DFT results

We ran r2SCAN meta-GGA on Na2As3 (space group Fmmm) and found that its closest As–As contact distance is 2.40 angstrom and its shortest Na–As bond length is 3.17 angstrom.